DFT results

compound, system, theory, remark, non-dissociative adsorption energy (negative if bound) [eV]
a-Si3N4 with an areal density of 4.3 per nm² for NH2 and 4.3 per nm² for NH, "Mo(CO)6 adsorbed on a full inhibitor layer of butanoic acid (bound by nPrCOOH + NH2* → C4H7O2* + NH3; 4.3 per nm²), 1.16 nm² cell", HSE06-D3(BJ)//r²SCAN+rVV10, not checked against measurements; one patch of a glass that a learned potential made; the slab has a lower form, -0.53
bare Ru(0001), "(1,3-cyclohexadiene)(p-cymene)ruthenium adsorbed on a full inhibitor layer of acetic acid (bound by AcOH → C2H3O2* + ½ H2; 7.6 per nm²), less one molecule per cell,, 1.57 nm² cell", rev-vdW-DF2//r²SCAN+rVV10, not checked against measurements, -0.48
amorphous SiO2 with 4.1 OH per nm², "bis(2,4-dimethylpentadienyl)ruthenium adsorbed on a full inhibitor layer of bis(dimethylamino)dimethylsilane (bound by SiMe2(NMe2)2 + H* → SiC4H12N* + C2H7N; 2.1 per nm²), 1.45 nm² cell", HSE06-D3(BJ)//r²SCAN+rVV10, not checked against measurements; one patch of a glass that a learned potential made; the slab has a lower form, -0.92
"HfO2 (amorphous, bare surface)", "HfCl4 adsorbed, 1.19 nm² cell", ωB97M-V//r²SCAN+rVV10, not checked against measurements; one patch of a glass that a learned potential made; the adsorbed molecule has a nearly broken bond, -3.96
W(110) (clean surface), "(cyclopentadienyl)tris(dimethylamido)hafnium adsorbed on a full inhibitor layer of acetylacetone (enol) (bound by Hacac → C5H7O2* + ½ H2; 2.7 per nm²), 1.48 nm² cell", optB88-vdW//r²SCAN+rVV10, not checked against measurements, -0.97
amorphous Al2O3 with 7.2×10¹⁴ OH/cm², "WF6 adsorbed on a full inhibitor layer of aniline (bound by aniline + OH* → C6H6N* + H2O; 4.5 per nm²), less one molecule per cell,, 1.11 nm² cell", optB88-vdW//r²SCAN+rVV10, not checked against measurements; one patch of a glass that a learned potential made; the slab has a lower form, -0.82